Simulation summary

1. gas-phase ligand exchange between WCl5 and SiH2I2 to form WCl4I and SiH2ClI: transition-state theory with Eckart tunneling on ωB97M-V//ωB97X-D3(BJ) (remark: not checked against measurements; strong spin-orbit coupling is left out) log10 rate constant (cm3 molecule-1 s-1, 100 °C, high-P limit) -23.5, log10 rate constant (cm3 molecule-1 s-1, 200 °C, high-P limit) -21.8, log10 rate constant (cm3 molecule-1 s-1, 300 °C, high-P limit) -20.6, log10 rate constant (cm3 molecule-1 s-1, 400 °C, high-P limit) -19.8
2. protolysis reaction TaF5(g) + HN(CH3)2(g) → Ta(N(CH3)2)F4(g) + HF(g): transition-state theory with Eckart tunneling on r2SCAN-D4//ωB97X-D3(BJ) (remark: the same calculation in ωB97M-V missed its lab check on rates; the pair may be trapped as a complex) log10 rate constant (cm3 molecule-1 s-1, 100 °C, high-P limit) -19.9, log10 rate constant (cm3 molecule-1 s-1, 200 °C, high-P limit) -18.5, log10 rate constant (cm3 molecule-1 s-1, 300 °C, high-P limit) -17.6, log10 rate constant (cm3 molecule-1 s-1, 400 °C, high-P limit) -16.9
3. gas-phase ligand exchange between MoCl5 and Zn(C2H5)2 to form Mo(C2H5)Cl4 and Zn(C2H5)Cl: transition-state theory with Eckart tunneling on PBE0-D3(BJ)//ωB97X-D3(BJ) (remark: not checked against measurements; overstated, as the saddle lies below the reactants) log10 rate constant (cm3 molecule-1 s-1, 100 °C, high-P limit) -13.3, log10 rate constant (cm3 molecule-1 s-1, 200 °C, high-P limit) -14.0, log10 rate constant (cm3 molecule-1 s-1, 300 °C, high-P limit) -14.3, log10 rate constant (cm3 molecule-1 s-1, 400 °C, high-P limit) -14.6
4. gas-phase reaction H2O + SiH(NH2)3 → H2 + Si(OH)(NH2)3, second reactant: a molecular model of a hydride on nitride; surface modeled: silicon nitride: transition-state theory with Eckart tunneling on ωB97M-V//ωB97X-D3(BJ) (remark: not checked against measurements) log10 rate constant (cm3 molecule-1 s-1, 100 °C, high-P limit) -30.7, log10 rate constant (cm3 molecule-1 s-1, 200 °C, high-P limit) -27.2, log10 rate constant (cm3 molecule-1 s-1, 300 °C, high-P limit) -24.9, log10 rate constant (cm3 molecule-1 s-1, 400 °C, high-P limit) -23.2
5. gas-phase reaction Ru(tmm)(CO)2 + Si(OOH)(OSiH3)3 → RuH(OOSi(OSiH3)3)(tmm)(CO)2, second reactant: a molecular model of a hydroperoxide; surface modeled: silica; tmm: trimethylenemethane: transition-state theory with Eckart tunneling on PW6B95-D3(BJ)//ωB97X-D3(BJ) (remark: not checked against measurements; the pair has a much lower bound form, so the molecule may stay on the site instead) log10 rate constant (cm3 molecule-1 s-1, 100 °C, high-P limit) -25.0, log10 rate constant (cm3 molecule-1 s-1, 200 °C, high-P limit) -23.4, log10 rate constant (cm3 molecule-1 s-1, 300 °C, high-P limit) -22.3, log10 rate constant (cm3 molecule-1 s-1, 400 °C, high-P limit) -21.5
6. the gas-phase reaction MoOCl4 + Si(NH2)(OSiH3)3 → MoO(NH2)Cl3 + SiCl(OSiH3)3, second reactant: a molecular model of an amino group on oxide; surface modeled: silicon oxynitride: transition-state theory with Eckart tunneling on PBE0-D3(BJ)//ωB97X-D3(BJ) (remark: not checked against measurements) log10 rate constant (cm3 molecule-1 s-1, 100 °C, high-P limit) -20.8, log10 rate constant (cm3 molecule-1 s-1, 200 °C, high-P limit) -20.2, log10 rate constant (cm3 molecule-1 s-1, 300 °C, high-P limit) -19.8, log10 rate constant (cm3 molecule-1 s-1, 400 °C, high-P limit) -19.4
7. homogeneous gas-phase silylation step MoO2F2 + SiH2Cl2 → MoO2(SiHCl2)F + HF: transition-state theory with Eckart tunneling on PW6B95-D3(BJ)//ωB97X-D3(BJ) (remark: not checked against measurements) log10 rate constant (cm3 molecule-1 s-1, 100 °C, high-P limit) -38.1, log10 rate constant (cm3 molecule-1 s-1, 200 °C, high-P limit) -33.1, log10 rate constant (cm3 molecule-1 s-1, 300 °C, high-P limit) -29.7, log10 rate constant (cm3 molecule-1 s-1, 400 °C, high-P limit) -27.4
8. the gas-phase reaction Al(CH3CH(CH3)O)(CH3)2 + SiH(NH2)3 → AlH(CH3CH(CH3)O)(CH3) + Si(CH3)(NH2)3, second reactant: a molecular model of a hydride on nitride; surface modeled: silicon nitride: transition-state theory with Eckart tunneling on r2SCAN-D4//ωB97X-D3(BJ) (remark: not checked against measurements; the pair has a much lower bound form, so the molecule may stay on the site instead; another of the model's groups binds in the highest saddle, which may lie too low) log10 rate constant (cm3 molecule-1 s-1, 100 °C, high-P limit) -23.2, log10 rate constant (cm3 molecule-1 s-1, 200 °C, high-P limit) -22.1, log10 rate constant (cm3 molecule-1 s-1, 300 °C, high-P limit) -21.3, log10 rate constant (cm3 molecule-1 s-1, 400 °C, high-P limit) -20.8